crystal & symmetry & case & theory & remark & result \\
\hline
gaseous RuEt(CO) & - & name: carbonyl(ethyl)ruthenium & r2SCAN-D4//ωB97X-D3(BJ) & not checked against measurements & IE_v 7.32 eV; vertical electron affinity (VEA) 0.82 eV \\
C dangling bond (backed by three Si) with added OH near the interface of SiO2 on the polar faces of 4H-SiC & - & 0.9 Å into the 4H-SiC from its (0001̄) carbon-face interface with SiO₂ (interface 2) & HSE06 & one site in one model; the site was built around H, so may be tight; a lower structure may be missing; not checked against measurements & EB vs. free OH radical, positive if bound, constant charge +1 3.36 eV; EB vs. free OH radical, positive if bound, constant charge 0 3.22 eV; binding energy (positive if bound) relative to a free OH radical (Fermi level at the VBM of 4H-SiC) 3.22 eV; binding energy (positive if bound) relative to a free OH radical (Fermi level at mid-gap of 4H-SiC) 3.22 eV; binding energy (positive if bound) relative to a free OH radical (Fermi level at the CBM of 4H-SiC) 1.92 eV \\
amorphous Ga-Zn-O with Ga:Zn = 2:1 & - & Zn atom (bonded to 4 O; 4.00 Å from the defect) (the higher in shift of 2 such) at an O vacancy (charge 0; the missing O was bonded to 3 Ga; nearest metals Ga at 1.4 Å, Ga at 1.6 Å, Ga at 2.3 Å, Ga at 3.4 Å and Zn at 3.4 Å) & r2SCAN & not checked against measurements; a learned potential made the glass; with the core hole its sign may differ & Zn 1s binding energy shift in the initial-state approximation, relative to the Zn mean in the pristine film 0.05 eV; change in the atom's initial-state Zn 1s binding energy on introducing the defect -0.08 eV \\
cubic Ag & Fm3̄m, cubic & substitutional Cu-In pair (both on Ag sites), supercell of 108 sites, pair distance 5.02 Å, ideal sites 5.03 Å apart, 2 shared host neighbours & r2SCAN & - & relaxation volume difference ΔΩ_rel (pair minus sum of isolated defects) 0.6 Å3; largest displacement among the host lattice atoms 0.07 angstrom; net Bader charge of copper 0.10 e; closest Cu-Ag contact 2.84 angstrom; offset Δr(Cu) from the lattice site 0.01 angstrom; net Bader charge of indium 0.46 e \\
cubic Al & Fm3̄m, cubic & brittle cleavage along a (111) sheet of Ag solutes occupying Al lattice sites, Ag at the cleaved surface after relaxation, Ag areal density 3.63 nm⁻², i.e. 1 per 4 in-plane primitive cells, uncharged cell, interlayer spacing 2.30 Å at the cut & r2SCAN & - & net Bader charge of silver -0.83 e; closest Ag-Al contact 2.821 angstrom; Ag height above the topmost host atom 0.07 angstrom \\
cubic W & Im3̄m, cubic & structure optimized with r2SCAN & r2SCAN & - & mean Fermi velocity vF 10.2 ×10⁵ m/s \\
aqueous equilibrium [SiO(OH)3]⁻ + C6H6O3 ⇌ [Si(C6H5O3)(OH)4]⁻ & - & ligand, in any protonation state: maltolate & ωB97M-V/SMD//B3LYP-D4 with 12 explicit outer waters plus a DLPNO-CCSD(T) correction found without them & not checked against measurements, and ωB97M-V/SMD's mean absolute error on binding constants is 1.8 log units & logarithmic equilibrium constant log K at 25 °C -2.7 \\
Al(N(CH₃)₂)Cl* → Al(N(CH₃)₂)* + Cl* on the Al-terminated γ-TiAl(110) surface & - & - & harmonic transition-state theory on rev-vdW-DF2 & this method missed its lab check on barriers & log10 of the forward rate coefficient in s⁻¹ at 200 °C 4.1; log10 of the forward rate coefficient in s⁻¹ at 300 °C 5.6; log10 of the forward rate coefficient in s⁻¹ at 400 °C 6.6; log10 of the site-normalized backward rate constant in s⁻¹ at unit coverages, 300 °C 12.6 \\